monoclinic Ba5SrO2S4 (C2/m) | GW (G0W0@r2SCAN) | computed band gap: 3.52 eV
hexagonal indium nitride In2N (P63mc) | HSE12 | volume: 17.0 Å³/atom